DFT results

crystal & symmetry & system & theory & remark & result \\
\hline
a-InGaZnO₄ (cooling rate 270 K/ps) & - & O atom (neighbours Ga at 1.86 Å (which has 4 O), Zn at 2.05 Å (4 O), In at 2.18 Å (6 O), In at 2.36 Å (6 O); 2.58 Å from the defect) at an O vacancy (charge 0; the missing O was bonded to 1 In, 2 Ga and 1 Zn; nearest metals In at 1.2 Å, Ga at 1.7 Å, Ga at 2.3 Å, Zn at 2.6 Å and In at 3.6 Å) & r2SCAN with half a core hole & such values missed their lab check; a learned potential made the glass & shift of the onset of the O K-edge absorption (relative to the same atom without the defect) -0.15 eV; shift of the centroid of the O K-edge absorption (relative to the same atom without the defect) -0.32 eV \\
amorphous indium-zinc oxide (1:2 In:Zn) & - & O atom (bonded to 4 Zn at 1.95 to 2.12 Å), quenched, defect-free, sample ID 7 & r2SCAN with semicore states & such values missed their lab check; a learned potential made the glass & quadrupole coupling C_Q of ¹⁷O 4.56 MHz \\
non-crystalline Si₂N₂O & - & reaction Si-N + CH3OH → Si-OCH3 + H-N of one molecule with one Si-N bond, one site selected as typical, initial bond length 1.69 Å, attacked Si linked to 1 O and 3 N, leaving-group N to 3 Si at 90° and 156° to the bond being broken & r2SCAN+rVV10 & a learned potential made the glass; other bonds change too & zero-point correction to the energy of the molecule beside the bond before it reacts (relative to the free gas and the empty glass) 0.17 eV \\
alpha-Al₂O₃ & R3̄c, #167 & Ca_Al–Cuᵢ, charge +1, spin 1/2, about C1 symmetry, nucleus: O with 4 Al at 1.89 to 2.09 Å and 1 Cu at 2.03 Å, 2.03 Å from the atom with the most spin & r2SCAN on HSE06 geometries & - & quadrupole coupling eQVzz/h of ¹⁷O 2.37 MHz; net spin on the atom (in its Voronoi cell) 0.033 electrons \\
alpha-quartz SiO2 & P3221 & Sn on Si's site next to interstitial Cu, charge 0, spin 1/2, about C1 symmetry, nucleus: O with 1 Si at 1.59 Å and 1 Sn at 1.97 Å, 1.97 Å from the atom with the most spin & HSE06 & this charge is never the stable one & net p spin on the atom (in its PAW sphere) 0.112 electrons \\
gas-phase dissociation Nb(O)H(OiPr)2⁺ (rearranged) → NbH(OiPr)2⁺ + O & - & - & ωB97M-V//ωB97X-D3(BJ) & not checked against measurements & dissociation energy at 0 K 6.86 eV \\
TiN & Fm-3m & Bi migration by the vacancy mechanism, on Ti's site, paired with a vacancy of Ti, rich limits set by the pure elements or spontaneous vacancies, ignoring other compounds & PBEsol on r2SCAN geometries & the same calculation in r2SCAN missed its lab check; diffusion in real samples may be far faster & activation energy of diffusion with equilibrium vacancies (Ti-rich) 5.76 eV; activation energy of diffusion with equilibrium vacancies (N-rich) 3.23 eV \\
GaP & F4̄3m, #216 & In on Ga's site at the Ga core of the Lomer edge dislocation, Burgers vector 1/2⟨110⟩, line along ⟨110⟩, glide plane (001), core structure: 5/7 ring, one defect per 15.4 Å of line & dielectric-dependent r2SCAN hybrid on r2SCAN geometries & the same calculation in r2SCAN missed its lab check in Si; the crystal between the cell's cores is strongly sheared & binding energy to the dislocation (positive if they attract, charge 0) 0.53 eV \\